DFT results

GeSSe [P21/m] was studied in PBE+D3(BJ), where its density of states within about 0.4 eV of the Fermi level equals 0.188 states/eV per atom.

delafossite TaAgN2 [R-3m] ((11-20) plane strained biaxially by +0.5%) was studied in SCAN, where its calculated band gap equals 1.05 eV.